First-principles data

* initially clean buckled-dimer Si(100)-p(2×2) with 13.5 F atoms added per nm², one impact of a neutral 25 eV Ar atom, incident along the normal, on a line that passes 1.99 Å from F 0.9 Å above the top and 1.23 Å from F 0.2 Å below the top, slab at 0 K, depths below the host's highest atom, negative above it: r2SCAN molecular dynamics (remark: one trajectory, not a mean) total kinetic energy of the slab atoms after 1.2 fs 0.00 eV, total kinetic energy of the slab atoms after 7.1 fs 0.00 eV, total kinetic energy of the slab atoms after 13 fs 0.01 eV, total kinetic energy of the slab atoms after 19 fs 0.10 eV, total kinetic energy of the slab atoms after 25.4 fs 1.17 eV, total kinetic energy of the slab atoms after 28.2 fs 2.83 eV
* a-TiO2 with an OH site density of 4.1 sites/nm², full inhibitor layer of aniline (bound by aniline + OH* → C6H6N* + H2O), 1.46 nm² slab cell, inhibitor loading 2.7 molecules/nm²: optB88-vdW//r2SCAN+rVV10 (remark: r2SCAN+rVV10 missed its lab check on layers' densities and losses; one patch of a glass that a learned potential made; the full layer is unfavourable at 200 °C and 100 Pa) average reaction energy per molecule 0.19 eV, ΔE for re-adding the most weakly bound molecule to the layer 0.14 eV
* α-AlF3 (01-12) surface with one additional AlF3 unit on it, reaction Al(HCOO)* + F* + HCOOH(g) → Al(HCOO)2* + HF(g) at the added Al atom (originally bonded to 5 F), 1.92 nm² slab cell: rev-vdW-DF2//r2SCAN+rVV10 (remark: not checked against measurements; a state may be metastable) reaction energy for uptake of the ligand -0.79 eV
* Zr(NMe2)4 adsorbed on bare W(110), molecular adsorbate, areal density 0.88 nm⁻²: r2SCAN+rVV10 (remark: at best metastable, as a reacted form is lower in r2SCAN+rVV10) slab deformation energy 0.48 eV, ΔE_def of the adsorbate 1.45 eV, interaction energy between the distorted adsorbate and distorted surface -6.05 eV, nonlocal vdW term of the adsorption energy -1.43 eV
* a-InGaZnO4 obtained at a quenching rate of 270 K ps⁻¹, O atom (neighbours Ga at 1.84 Å (which has 4 O), Ga at 1.86 Å (4 O), Zn at 2.06 Å (4 O); 3.56 Å from the defect) at an O vacancy holding one H (charge -1; as H on metal; the missing O was bonded to 2 In, 1 Ga and 1 Zn; nearest metals Ga at 1.8 Å, Zn at 1.9 Å, In at 2.3 Å, In at 3.5 Å and In at 3.6 Å): r2SCAN (remark: not checked against measurements; a learned potential made the glass; metals trap two of the electrons, and in HSE06 such forms are almost never as stable as charge +1; includes a lasting rearrangement of the glass; without the cell's charged background, about 0.2 eV higher per unit of positive charge; with the core hole its sign may differ) O 1s BE shift (initial state only) vs. mean O BE of the defect-free film -0.19 eV, O 1s binding energy shift in the initial-state approximation, relative to the same atom without the defect -0.47 eV
* adsorbed-state dissociation Cu(CH3NC(CH3)NCH2)* → Cu* + CH3NC(CH3)NCH2* on θ-CuAl2(001) terminated by Al: rev-vdW-DF2 (remark: this method missed its lab check; no saddle, as the path falls straight to the products) maximum energy along the proposed reaction path, relative to the adsorbed reactant 0.18 eV
* perovskite-type LaLuO3, (001) film, -3% epitaxial strain, P21/m structure: HSE06 on r2SCAN+rVV10 geometries (remark: not checked against measurements; 4f levels left out) calculated band-gap energy 6.48 eV
* Cu (Fm-3m), W_Cu–F_Cu defect pair, 108-site supercell, 4.11 Å apart, on lattice sites 3.57 Å apart, sharing no host neighbours: r2SCAN closest F-Cu contact 2.19 Å, displacement of F from the ideal lattice site 0.54 Å